DFT results

Q: What does r2SCAN meta-GGA give for an O atom (bonded to 2 In and 1 Ga; 2.43 Å from the defect) at an O vacancy (charge +2; the missing O was bonded to 2 In and 1 Zn; nearest metals In at 2.2 Å, Zn at 2.5 Å, Ga at 2.9 Å, In at 3.4 Å and Zn at 3.5 Å) in a-InGaZnO4 obtained at a quenching rate of 3 K ps⁻¹ (remark: not checked against measurements; a learned potential made the glass; without the cell's charged background, about 0.2 eV higher per unit of positive charge; with the core hole its sign may differ)?
A: The initial-state O 1s core-level binding energy shift relative to the O average in the defect-free film is 0.26 eV and the ΔE_B(O 1s, initial state) with respect to the same site in the defect-free cell is 0.38 eV.